Computed values

[PBE+D4] BiSbTe3 in R3m, -0.75% uniaxial strain along [1-100]: cell volume per atom = 32.9 Å³/atom
[PET-OMat-S (machine-learned potential)] Fe2PtPdNi4 in Pmmm, +1% biaxial strain in the (001) plane: cell volume per atom = 12.5 Å³/atom
[PBE] SnGe in P63mc: cell volume per atom = 29.8 Å³/atom
[PBE] GeSiO4 in Cmmm: cell volume per atom = 8.9 Å³/atom